Calculated properties

CH3CH2CH2CH3* on Si-terminated TiSi(210) (cell axes b < c < a) by r2SCAN+rVV10//rev-vdW-DF2 (remark: the same calculation in rev-vdW-DF2 missed its lab check on binding energies) → adsorption Gibbs free energy ΔG_ads(T, p) at T = 200 °C and p = 10 Pa, harmonic approximation 0.64 eV, adsorption Gibbs free energy ΔG_ads(T, p) at T = 300 °C and p = 10 Pa, harmonic approximation 0.87 eV, adsorption Gibbs free energy ΔG_ads(T, p) at T = 400 °C and p = 10 Pa, harmonic approximation 1.10 eV
β-trisilicon tetranitride, defect pair of a vacancy on the Si sublattice and a C substitutional on Si, charge 0, spin 1, about C1 symmetry, nucleus: Si with 4 N at 1.70 to 1.80 Å, 1.7 Å from the atom with the most spin by PBEsol on HSE06 geometries (remark: the ground state is unsure) → integrated spin magnetization in the atom's Voronoi volume 0.004 electrons
the gas-phase dissociation RhH(PF3)3⁺ → Rh(PF3)3 + H⁺ by ωB97M-V//ωB97X-D3(BJ) (remark: not checked against measurements) → ΔE_diss(0 K) 8.31 eV
polar o-HfO2 with 9.38% of the cations replaced by Si, no applied stress, one SQS realization with cell contents Hf29Si3O64 by r2SCAN+rVV10 (remark: the polar phase is strongly distorted) → average effective coordination number of Si 5.4, d_mean(Si), bond length 1.794 Å, average effective coordination number of Hf 6.2, d_mean(Hf), bond length 2.107 Å, average effective coordination number of O 2.9, d_mean(O), bond length 2.054 Å